Calculated properties

| Formula | System | Functional | Remark | Result |
|---|---|---|---|---|
| gas-phase reaction SiI3OC(CH3)(CHC(CH3)(O)) → CH3C(O)CHCCH2 + SiI3OH | - | PBE0-D3(BJ) | the same calculation in ωB97M-V missed its lab check on main-group barriers | activation enthalpy at 298 K (one step) 308.5 kJ/mol; activation entropy at 298 K and 1 bar (one step) 28 J/(mol K) |
| gas-phase reaction RuO4 + Si(OOH)(OSiH3)3 → RuO3(OOSi(OSiH3)3)(OH) | second reactant: a molecular model of a hydroperoxide; surface modeled: silica | PBE0-D3(BJ)//ωB97X-D3(BJ) | not checked against measurements | activation enthalpy at 298 K (from separated reactants, singlet path) 85.0 kJ/mol |
| the gas-phase reaction GaH2(NEtMe) → GaH3 + MeN=CHMe | - | r²SCAN-D4//PBE0-D3(BJ) | not checked against measurements; the saddle lies below the separated products | activation enthalpy at 298 K (one step) 128.1 kJ/mol |
| gas-phase reaction AlH2(NEtMe) → AlH + HNEtMe | - | ωB97M-V//PBE0-D3(BJ) | not checked against measurements; the program warned about an electronic state | activation enthalpy at 298 K (one step) 285.3 kJ/mol; Gibbs energy of activation at 298 K and 1 bar (one step) 286 kJ/mol; Gibbs energy of activation at 500 K and 1 bar (one step) 287 kJ/mol; Gibbs energy of activation at 700 K and 1 bar (one step) 288 kJ/mol |
| gas-phase reaction Ru(dmpd)2 + Si(NH2)4 → Ru(NHSi(NH2)3)(dmpd) + Hdmpd | second reactant: a molecular model of an amino group; surface modeled: silicon nitride; Hdmpd: 2,4-dimethyl-1,3-pentadiene, dmpd: 2,4-dimethylpentadienyl | PW6B95-D3(BJ)//ωB97X-D3(BJ) | not checked against measurements; the saddle lies below the separated products | activation enthalpy at 298 K (from separated reactants, singlet path) 81.9 kJ/mol |
| gas-phase reaction ZnH(tBu) → ZnH2 + Me2C=CH2 | - | r²SCAN-D4//PBE0-D3(BJ) | not checked against measurements | activation enthalpy at 298 K (one step) 168.2 kJ/mol |
| gas-phase reaction SbH2(NiPr2) → SbH2(NHiPr) + propene | - | CCSD(T)//PBE0-D3(BJ) | not checked against measurements | activation enthalpy at 298 K (one step) 259.2 kJ/mol |
| BF3 + HCl → BClF2 + HF (gas-phase protonolysis) | - | PW6B95-D3(BJ)//ωB97X-D3(BJ) | the same calculation in ωB97M-V missed its lab check on activation energies | activation enthalpy at 298 K (from separated reactants, singlet path) 110.1 kJ/mol |
| gas-phase abstraction Ru(dmpd)2 + H → Ru(CH3C(CH2)CHC(CH2)CH2)(dmpd) + H2 | dmpd: 2,4-dimethylpentadienyl | PBE0-D3(BJ)//ωB97X-D3(BJ) | the same calculation in ωB97M-V missed its lab check on activation energies | activation enthalpy at 298 K (from separated reactants, doublet path) 18.4 kJ/mol |
| gas-phase reaction SiF4 + H2S → SiF3(SH) + HF | - | PBE0-D3(BJ) | not checked against measurements; the barrier from the reactants' complex may be much higher | activation enthalpy at 298 K (one step, from separated reactants) 150.0 kJ/mol; activation entropy at 298 K and 1 bar (one step, from separated reactants) -134 J/(mol K) |
| homogeneous gas reaction SiH(CH3)3 + OH → Si(CH3)3 + H2O (abstraction route) | - | PW6B95-D3(BJ)//ωB97X-D3(BJ) | the same calculation in ωB97M-V missed its lab check on activation energies | activation enthalpy at 298 K (from separated reactants, doublet path) -10.2 kJ/mol |
| In(CH3)3 + HCl → In(CH3)2Cl + CH4 (gas-phase protonolysis) | - | CCSD(T)//ωB97X-D3(BJ) | the same calculation in ωB97M-V missed its lab check on activation energies; its basis overbinds saddles with such heavy atoms, so the barrier is probably too low | activation enthalpy at 298 K (from separated reactants, singlet path) 9.9 kJ/mol |
| gas-phase abstraction Co(tmeda)Cl2 + H → Co(CH3N(CH2)CH2CH2N(CH3)CH3)Cl2 + H2 | tmeda: tetramethylethylenediamine | PBE0-D3(BJ)//ωB97X-D3(BJ) | the same calculation in ωB97M-V missed its lab check on activation energies; spin-contaminated | activation enthalpy at 298 K (from separated reactants, triplet path) 44.0 kJ/mol |
| gas-phase reaction SiH3Cl + HF → SiH3F + HCl | - | CCSD(T)//PBE0-D3(BJ) | not checked against measurements; the barrier from the reactants' complex may be much higher | activation enthalpy at 298 K (one step, from separated reactants) 114.5 kJ/mol |
| the gas-phase reaction CH3C(NH)NH2 → CH3CN + NH3 | - | rev-vdW-DF2//PBE0-D3(BJ) | the same calculation in ωB97M-V missed its lab check on main-group barriers | activation enthalpy at 298 K (one step) 243.6 kJ/mol |
| gas-phase oxidative addition Rh(acac)(CO) + N2H4 → Rh(acac)(NH2)2(CO) | acac: acetylacetonate | PBE0-D3(BJ)//ωB97X-D3(BJ) | the same calculation in ωB97M-V missed its lab check on activation energies; spin-contaminated | activation enthalpy at 298 K (from separated reactants, singlet path) 36.2 kJ/mol |
| Pt(CH2CHCH2)2 + CH3OH → Pt(CH2CHCH2)(CH3O) + CH3CHCH2 (gas-phase protonolysis) | - | ωB97M-V//ωB97X-D3(BJ) | this method missed its lab check on activation energies; the saddle lies below the separated products | activation enthalpy at 298 K (from separated reactants, singlet path) 62.3 kJ/mol |
| the gas-phase reaction BCl3 + H2S → BCl2(SH) + HCl | - | ωB97M-V//PBE0-D3(BJ) | not checked against measurements; the barrier from the reactants' complex may be much higher | activation enthalpy at 298 K (one step, from separated reactants) 88.9 kJ/mol; Gibbs energy of activation at 298 K and 1 bar (one step, from separated reactants) 131 kJ/mol; Gibbs energy of activation at 500 K and 1 bar (one step, from separated reactants) 159 kJ/mol; Gibbs energy of activation at 700 K and 1 bar (one step, from separated reactants) 187 kJ/mol |
| the gas-phase reaction SiH3OCH(CH2N(CH3)2)(CH3) → Hdmap + SiH2 | Hdmap: 1-dimethylamino-2-propanol | ωB97M(2)//PBE0-D3(BJ) | the same calculation in ωB97M-V missed its lab check on main-group barriers; the saddle lies below the separated products | activation enthalpy at 298 K (one step) 260.3 kJ/mol |
| gas-phase reaction Al(N(CH3)2)2(dmap) → AlH(N(CH3)2)(dmap) + CH3NCH2 | dmap: 1-dimethylamino-2-propoxide | RPBE//PBE0-D3(BJ) | the same calculation in ωB97M-V missed its lab check on main-group barriers | activation enthalpy at 298 K (one step) 191.2 kJ/mol |
| the gas-phase abstraction WCl6 + H → WCl5 + HCl | - | ωB97M-V//ωB97X-D3(BJ) | this method missed its lab check on activation energies; a lower saddle may exist; strong spin-orbit coupling is left out | activation enthalpy at 298 K (from separated reactants, doublet path) 5.9 kJ/mol |
| gas-phase reaction Hf(MeCp)2(CH3)2 + HOSiH2OSiH2OH → Hf(OSiH2OSiH2OH)(MeCp)2(CH3) + CH4 | second reactant: a molecular model of a pair of neighbouring silanols; surface modeled: silica | ωB97M-V//ωB97X-D3(BJ) | not checked against measurements; a proton relay through the neighboring OH wasn't searched, and can be far lower | activation enthalpy at 298 K (from separated reactants, singlet path) -2.4 kJ/mol |
| gas-phase reaction Al(C2H5)2(EtCp) → AlH(C2H5)(EtCp) + C2H4 | - | PBE0-D3(BJ) | the same calculation in ωB97M-V missed its lab check on main-group barriers | activation enthalpy at 298 K (one step) 156.8 kJ/mol; activation entropy at 298 K and 1 bar (one step) -3 J/(mol K) |
| SiH2I2 + CH3OH → SiHI2OCH3 + H2 (gas-phase protonolysis) | - | ωB97M-V//ωB97X-D3(BJ) | this method missed its lab check on activation energies | activation enthalpy at 298 K (from separated reactants, singlet path) 111.7 kJ/mol |
| the gas-phase reaction Al(dmap)I2 → Al(CH3N(CH2)CH2CH(CH3)O)I + HI | dmap: 1-dimethylamino-2-propoxide | CCSD(T)//PBE0-D3(BJ) | the same calculation in ωB97M-V missed its lab check on main-group barriers; the saddle lies below the separated products; a bond opens before this saddle, over an unknown barrier | activation enthalpy at 298 K (one step) 277.0 kJ/mol |
| gas-phase reaction SeI2 + NH3 → SeI(NH2) + HI | - | r²SCAN-D4//PBE0-D3(BJ) | not checked against measurements; the saddle lies below the separated products; the barrier from the reactants' complex may be much higher | activation enthalpy at 298 K (one step, from separated reactants) 52.0 kJ/mol |
| gas-phase reaction TiI4 + H2S → TiI3(SH) + HI | - | CCSD(T)//PBE0-D3(BJ) | not checked against measurements; the barrier from the reactants' complex may be much higher | activation enthalpy at 298 K (one step, from separated reactants) 90.3 kJ/mol |
| gas-phase reaction GeH3(vinyl) → GeH2 + C2H4 | - | r²SCAN-D4//PBE0-D3(BJ) | not checked against measurements | activation enthalpy at 298 K (one step) 212.4 kJ/mol |
| gas-phase reaction Ca(NEt2)2 → CaH(NEt2) + EtN=CHMe | - | ωB97M(2)//PBE0-D3(BJ) | not checked against measurements; the saddle lies below the separated products | activation enthalpy at 298 K (one step) 90.0 kJ/mol |
| the gas-phase ligand exchange NbF5 + SiH2I2 → NbF4I + SiH2FI | - | PBE0-D3(BJ)//ωB97X-D3(BJ) | not checked against measurements | activation enthalpy at 298 K (from separated reactants, singlet path) 49.3 kJ/mol |
| the gas-phase silylation ZrCl4 + SiHCl3 → Zr(SiCl3)Cl3 + HCl | - | ωB97M-V//ωB97X-D3(BJ) | not checked against measurements | activation enthalpy at 298 K (from separated reactants, singlet path) 195.3 kJ/mol |
| the gas-phase protolysis MoO2Br2 + H2O2 → MoO2(OOH)Br + HBr | - | PW6B95-D3(BJ)//ωB97X-D3(BJ) | the same calculation in ωB97M-V missed its lab check on activation energies | activation enthalpy at 298 K (from separated reactants, singlet path) 44.2 kJ/mol |